## Ir (Fm-3m), cleavage through a sheet of V on Ir sites in the (111) plane, 3.91 V per nm² or 1 per 4 primitive cells of the plane, neutral cell, cut between atomic planes 2.22 Å apart
PBEsol on rescaled r2SCAN geometries results
remark: not checked against measurements; may be of another magnetic state
rigid ΔW_sep per V atom (doped minus pure crystal): 0.68 eV
ideal cleavage strength (rigid separation, estimated at the opening where the r2SCAN stress peaks): 46.4 GPa
relative change in maximum cleavage stress with respect to the pristine crystal, estimated at the separation where the r²SCAN traction peaks: 3.6 %